First-principles data

Crystal; Case; Functional; Remark; ¹⁷O C_Q [MHz]
amorphous indium-zinc oxide (1:2 In:Zn); "O atom (bonded to 4 Zn; 3.50 Å from the defect) at an O vacancy with one H 2.4 Å away (charge -1; as H on metal; the missing O was bonded to 2 In and 2 Zn; the metals nearest to the vacant site are In at 1.8 Å, Zn at 2.2 Å, In at 2.4 Å, Zn at 2.4 Å and Zn at 3.5 Å)"; HSE06 on r2SCAN geometries; "such values missed their lab check; a learned potential made the glass; it may ionize in a larger cell; metals trap two of the electrons, and in HSE06 such forms are almost never as stable as charge +1"; 4.00
InGaZnO4 quenched into the amorphous state at 3 K ps⁻¹; O atom (bonded to 2 In and 1 Ga at 1.81 to 2.10 Å), quenched sample no. 6, free of defects; r2SCAN with semicore states; "such values missed their lab check; a learned potential made the glass"; 5.94
amorphous indium-gallium oxide (2:1 In:Ga); "O atom (bonded to 3 In; 3.87 Å from the defect) at an O vacancy (charge +2; the missing O was bonded to 1 In and 2 Ga; nearest metals Ga at 2.6 Å, In at 2.7 Å, In at 2.9 Å, Ga at 2.9 Å and Ga at 3.5 Å)"; LAK on r2SCAN geometries; "such values missed their lab check; a learned potential made the glass; includes a lasting rearrangement of the glass"; 4.10
a-InGaZnO (In:Ga:Zn = 4:1:1); O atom (bonded to 2 In and 2 Zn at 1.97 to 2.31 Å), quenched sample no. 5, free of defects; LAK on r2SCAN geometries; "such values missed their lab check; a learned potential made the glass"; -2.76